1. MgPb2ZnSe4 in P-42m: DFT (LDA) theoretical smallest direct gap 1.037 eV
2. In6P5As in C222: DFT-PBEsol mean electron mass 0.03 m_e
3. Ge2 La1 Mn1 Pd1 in I-4m2: DFT-PBEsol lattice constant a 4.238 Å, lattice constant c 10.40 Å, density 7.917 g/cm³, mean distance to the nearest neighbour 2.654 Å, shortest distance from La to its first shell of neighbours 3.254 Å, longest distance from La to its first shell of neighbours 3.355 Å
4. Au1 Ir4 Ni1 in P4/mmm: DFT-r2SCAN density of states within about 0.2 eV of the Fermi level 1.003 states/eV per atom
5. ZrNi2Cu in P4/mmm: MACE-MPA-0 (machine-learned potential) energy of formation -0.24 eV/atom
6. Cl3 F1 H2 Na2 in Pm: DFT-PBEsol (remark: doubtful) hole mass (harmonic mean over directions) 2.504 m_e
7. Al1 C2 Ta3 in P63/mmc, +1.5% uniaxial deformation along [1-100]: WC density of states within about 0.4 eV of the Fermi level 0.214 states/eV per atom
8. perovskite BiInO3 in Pna21, (010) plane strained biaxially by +1%: DFT-r2SCAN lowest optical phonon at the zone centre (negative if imaginary) 60.11 cm⁻¹
9. Au1 Br3 in P-1: PET-OMAD-S+D3(BJ) (machine-learned potential) (remark: without LO-TO splitting) top optical phonon 247 cm-1
10. Sc2S3 in C2/m, -2.25% uniaxial strain along [010]: DFT (LDA) volume 19.7 Å³/atom
11. Lu3 Mg1 O1 in Pmmm: DFT-PBEsol phonon-limited resistivity at 300 K 32.6 μΩ cm
12. As4 Au2 Ba3 Cd2 in P-3m1, using the Ba3Au2Zn2As4 cell parameters: DFT-r2SCAN lowest optical phonon at the zone centre (negative if imaginary) 34.54 cm⁻¹